First-principles data

Crystal & Space group & Case & Functional & Calculated maximum bandgap in the neighbourhood of the Fermi energy [eV] & Calculated energy gap between occupied and unoccupied states [eV] \\
\hline
Ga7Te10 & R32 & Sn substituting for Ga (site 1 of 3), 1 in 14 & DFT-PBE & 0.743 & 0.000 \\